Simulation summary

We ran r2SCAN on Na2ZnSi (Cmcm, no. 63) and found that its unscreened plasma frequency is 0.65 eV, its root-mean-square Fermi velocity is 2.54 ×10⁵ m/s, its resistivity–mean free path product (ρλ) is 315 ×10⁻¹⁶ Ω m², its plasma frequency along the direction where it is lowest is 0.42 eV, its highest plasma frequency ωp in any direction is 0.86 eV and its ρλ product along the best axis is 191 ×10⁻¹⁶ Ω m².

We ran r2SCAN on Li4SiSe4 (Cmcm) and found that its E_above_hull is 45 meV per atom, its cohesion energy is 3.48 eV atom⁻¹ and its density ρ is 3.22 g cm⁻³.

When the 121Sb Mössbauer spectrum of CoSbP (P2_1/c, no. 14) is calculated with r2SCAN, the Sb isomer shift relative to InSb is -0.45 mm/s, the signed quadrupole coupling constant (QCC) of Sb is 4.28 mm/s, the principal component of the electric field gradient at the antimony site is -9.76 ×10²¹ V/m² and the ηQ(Sb) is 0.47.

We ran r2SCAN on Sr2Pt3CuAl4 (P-4m2, no. 115) and found that its unscreened intraband plasma energy is 4.66 eV, its lowest principal unscreened plasma frequency is 3.45 eV, its lowest-energy plasmon is 13.71 eV, its localized surface plasmon resonance quality factor −ε1/ε2 at 633 nm is 0.85, its opaque-surface solar absorptance α_sol is 30 % and its daylight transmittance of a 10 nm film is 33 %.